Simulation summary

β-molybdenum monoboride (Cmcm), neutral O in an interstitial position, Mo-rich environment, 28 atoms per supercell | DFT (LDA) (remark: doubtful: it includes the strain energy of another functional's geometry) | formation energy E$_{f}$ 2.37 eV